Simulation summary

| Crystal | Space group | Case | Method | Remark | Modal KE fraction on the defect Be with the smaller d<sub>min</sub>(Be–N) | Fraction of the mode's kinetic energy on one N atom 1.70 Å from the defect Be atom | Fraction of the mode's kinetic energy on one N atom 1.71 Å from the defect Be atom | Fraction of the mode's kinetic energy on one N atom 1.72 Å from the defect Be atom | Vibration angle from the c-axis for the defect Be atom that is closer to its nearest N neighbor [°] |
|---|---|---|---|---|---|---|---|---|---|
| wurtzite gallium mononitride | P6<sub>3</sub>mc | Be-Be pair (Be<sub>Ga</sub>–Be<sub>Ga</sub>), charge -1, Cs symmetry, local vibrational mode: the highest of 9 | r2SCAN | may lie within the host's longitudinal optical band | 0.52 | 0.19 | 0.07 | 0.04 | 89 |